| Formula | Symmetry | System | Functional | Remark | Result | expt. |
|---|---|---|---|---|---|---|
| monoclinic C₈H₄N₂Se₂ | P2₁/c | - | DD-r2SCANH | - | computed lowest direct bandgap 4.838 eV | - |
| TiNiSi-type PtTiGe | - | -2.25% biaxial (001) strain at constant perpendicular cell length | BLYP | doubtful: the average over energy may be far from the value at the Fermi level itself, and can even change the other way | near-Fermi-level density of states (DOS, window half-width ≈ 0.4 eV) 0.440 states/eV per atom | - |
| Al2TeS4 | C2/m | - | r2SCAN+D3(BJ) | - | ⟨dNN⟩ (Al site, 4-fold coordination) 2.279 Å | - |
| rhombohedral magnesium metagermanate | R3 | - | DFT-HSE06 | - | cell length a 4.976 Å; c 26.49 Å; crystal density 5.085 g/cm3; mean nearest-neighbour distance 1.902 Å; smallest first-neighbour distance of oxygen 1.858 Å; longest center-to-vertex distance in the O coordination polyhedron 2.175 Å | MgGeO3 (ilmenite, R-3): density 4.97 g/cm³ |
| rutile vanadium(IV) oxide | P4₂/mnm | under +3% shear between [001] and [100] | DFT (LDA) | - | near-Fermi-level density of states (DOS, window half-width ≈ 0.2 eV) 0.535 states/eV per atom; spin polarization near the Fermi level 83.62 %; largest single-site spin moment (m_max) 1.117 μ_B | - |
| perovskite potassium trifluorozincate | - | +1.2% isotropic strain within the (110) plane | DFT-PBEsol | - | computed lowest direct bandgap 5.294 eV | - |
| tetragonal RuTi₄ | I4/m | - | DFT-r2SCAN | - | E_form -0.35 eV atom⁻¹ | - |
| triclinic C₂₈H₂₆Si₂ | P1̄ | - | rVV10 | doubtful: the cell isn't fully relaxed | hole effective mass (harmonic mean over directions) 2.734 mₑ | - |
| orthorhombic Pt₄Ti₂HfSb₄ | Ama2 | - | DFT-HSE06 | - | atomic volume 21.5 A^3/atom | - |
| tetragonal SnCu₂Ni₅ | I4/mmm | - | SevenNet-0 (machine-learned potential) | - | compression modulus 176 GPa | - |
| monoclinic ordered In₀.₆₂₅Ga₀.₃₇₅As | Pm | - | WC | - | computed E_gap 0.00 eV | - |
| trigonal CrCsTeO₆ | P312 | at a pressure of 5 GPa | mTASK | - | net magnetization 0.11 μB/atom | - |
| cubic Hg₃BeS₄ | P4̄3m | - | AK13 | - | mean high-frequency relative permittivity 6.669; n_avg (long-wavelength limit, mean over directions) 2.582; refractive index difference ne − no 0.000 | - |
| orthorhombic PbRbIBr₂ | Cmc2₁ | - | DFT-HSE06 | - | computed E_gap 3.54 eV | - |
| H8Mn3P2O12 | P21/c | - | DFT-PBEsol | not the ground state | Voigt–Reuss–Hill shear modulus 30.33 GPa; polycrystalline Young's modulus (Hill) 78.82 GPa; largest single-site spin moment (m_max) 4.310 μ_B; Voigt-Reuss-Hill Poisson ratio ν_VRH 0.299; longitudinal sound velocity vl (polycrystalline) 5.851 km s⁻¹; polycrystalline transverse sound velocity 3.132 km s⁻¹ | - |
| NaRuBiSbO6 | R3 | +2.4% biaxial strain in the (0001) plane, other dimensions held | DFT-PBEsol | - | computed E_gap 0.00 eV | - |
| SiO2 | P6322 | -1% uniaxial strain along [1-100] | DFT-r2SCAN | - | total energy per atom referenced to zero strain 0.567 meV/atom; uniaxial tensile stress (negative in compression) -0.716 GPa | - |
| orthorhombic In₇N₃P₃As | Imm2 | - | PET-OMAD-S (machine-learned potential) | - | Debye temperature from elastic wave velocities 293.3 K | - |
| Pb7S5Se2 | C2/m | - | DFT (LDA) | doubtful: it includes the strain energy of another functional's geometry | E_form -0.55 eV atom⁻¹ | - |
| Mg2SbAs3 | Cmc21 | - | PBEsol+D3(BJ) | - | atomic volume 26.9 A^3/atom | - |
| triclinic C₆H₇FO₃ | P1 | at a pressure of 1 GPa | mBEEF | - | electron effective mass 2.17 mₑ | - |
| tetragonal NiPdGe | P4/nmm | - | r2SCAN+rVV10 | - | near-Fermi-level density of states (DOS, window half-width ≈ 0.2 eV) 0.158 states/eV per atom | - |
| HfZrTi2Se8 | - | sheet | MS2 | - | valence band maximum below the vacuum level 5.52 eV | - |
| tetragonal Al₅PdY | P4/mmm | +0.5% [100] uniaxial strain | HISS+SOC | - | computed E_gap 0.00 eV | - |